{"compound": "amorphous HfO2 with 6.7×10¹⁴ OH/cm²", "system": "reaction O-H* + Hf(NEtMe)4 → O-Hf(NEtMe)3* + HNEtMe (Hf(NEtMe)4 = tetrakis(ethylmethylamido)hafnium) at a full inhibitor layer of trimethoxy(propyl)silane (bound by Si(nPr)(OMe)3 + H* → SiC5H13O2* + CH4O; 2.5 per nm²), 1.19 nm² cell, gas at 10 Pa", "method": "transition-state theory on rev-vdW-DF2//r2SCAN+rVV10", "remark": "not checked against measurements; from a constrained structure, not a true saddle; one patch of a glass that a learned potential made; with estimated vibrations", "log10 of the rate constant of the reaction from the adsorbed state in s⁻¹ (250 °C)": -30.1}
{"compound": "O(2×2)/Ru(0001) surface with hcp-site O at 1/4 ML coverage", "system": "intact adsorbed H2Se, coverage 0.99 per nm²", "method": "r2SCAN on r2SCAN+rVV10 geometries", "remark": "at best metastable, as a reacted form is lower", "work function with the adsorbate [eV]": 4.62}
{"compound": "the gas-phase dissociation InMe2(dmae)⁻ (rearranged) → InMe(dmae) + CH3⁻", "system": "dmae: 2-dimethylaminoethoxo", "method": "ωB97M-V//ωB97X-D3(BJ)", "remark": "not checked against measurements; the ion is at best metastable; a dipole-bound anion wouldn't show in this basis", "dissociation energy at 0 K [eV]": 2.61}
{"compound": "(In, Ta) co-doped monoclinic ZrO2 (P21/c) with 12.5% In and 12.5% Ta on the cation sites", "system": "stress-free, one quasi-random Zr24In4Ta4O64 cell", "method": "r2SCAN+rVV10", "remark": "not checked against measurements", "shortest edge of the pseudocubic cell [Å]": 5.110, "middle edge of the pseudocubic cell [Å]": 5.216, "longest edge of the pseudocubic cell [Å]": 5.273}
{"compound": "*MoF2 + *H → *MoF + *HF on Mo(110)", "method": "optB88-vdW//rev-vdW-DF2", "remark": "the same calculation in rev-vdW-DF2 missed its lab check; a lower path, on which other bonds change too, may exist", "activation barrier from the separately adsorbed reactants [eV]": 2.29}
{"compound": "methylated amorphous SiO2 (a model of SiOCH), with 2.8 Si-CH3 and 1.4 OH per nm²", "system": "reaction O-H* + Ru(PhEt)(Et-chd) → O-Ru(PhEt)(Et-chd·H)* (Ru(PhEt)(Et-chd) = (1-ethyl-1,4-cyclohexadiene)(ethylbenzene)ruthenium) at a full inhibitor layer of butylphosphonic acid (bound by BuPO3H2 + OH* → PC4H10O3* + H2O; 0.7 per nm²), 1.45 nm² cell", "method": "optB88-vdW//r2SCAN+rVV10", "remark": "not checked against measurements; one patch of a glass that a learned potential made; the slab may have a lower form", "transition-state energy (relative to the separated reactants) [eV]": 0.55, "activation barrier (from the adsorbed state) [eV]": 1.75, "shift of the transition-state energy by the inhibitor (inhibited less uninhibited surface, each at its best site) [eV]": 0.37, "reaction energy (from the separated reactants to the adsorbed products) [eV]": -0.36}
{"compound": "Si(100)-(2×1), with one H on each dimer atom", "system": "(tert-butyl)phosphine adsorbed, 1.18 nm² cell", "method": "rev-vdW-DF2//r2SCAN+rVV10", "remark": "not checked against measurements", "molecular adsorption energy (negative if bound) [eV]": -0.33}
{"compound": "Si4O5N2 on Si(001)", "system": "Si dangling bond (backed by three Si, a model of the Pb1 centre) near the interface, 1.1 Å into the Si from interface 2", "method": "HSE06", "remark": "one site in one model; this method failed its lab check", "transition level above valence band of Si (+1/0) [eV]": 0.13, "transition level above valence band of Si (0/-1) [eV]": 1.13}
{"compound": "the aqueous cleavage of the Si-O bond of SiF3-OSiF3 (a cluster model of SiO2) by acid hydrolysis with H3O⁺", "system": "3 further explicit waters, etchant at 1 mol/L, associative path", "method": "ωB97M-V/SMD//B3LYP-D4", "remark": "this method missed its lab check; the vibrations don't confirm a saddle; probably too high, as the hydronium must stay beside the bond", "electronic energy of the first transition state relative to the separated reactants (Si-O forms and H transfer) [kJ/mol]": -20.3}
{"compound": "process VOBr2(g) + e⁻ → VBr2(g) + O⁺(g) + 2e⁻", "method": "PBE0-D3(BJ)//ωB97X-D3(BJ)", "remark": "not checked against measurements", "thermochemical threshold energy at 0 K [eV]": 19.33}
{"compound": "a-InGaZnO (In:Ga:Zn = 2:1:1)", "system": "Zn atom (neighbours O at 1.96, 1.97, 2.01 and 2.05 Å; nearest metal Ga at 2.91 Å; 2.12 Å from the defect) at an O vacancy (charge +2; the missing O was bonded to 2 In and 2 Zn; nearest metals Zn at 1.8 Å, Zn at 2.1 Å, In at 2.3 Å, In at 2.7 Å and Ga at 3.3 Å)", "method": "r2SCAN", "remark": "such values missed their lab check; a learned potential made the glass; includes a lasting rearrangement of the glass", "quadrupole coupling C_Q of ⁶⁷Zn [MHz]": 17.5, "field-gradient asymmetry η": 0.43}
{"compound": "HfO2:Ca (Pca2₁, 3.12% cation-site substitution, 1.56% of O sites vacant for charge balance)", "system": "(001) film at +2% biaxial strain, one quasi-random Hf31CaO63 cell", "method": "r2SCAN+rVV10", "volume per cation site [Å³]": 34.23, "mean polar displacement of the anions from their fluorite sites [Å]": 0.256, "mean in-plane stress (positive if tensile) [GPa]": 8.4}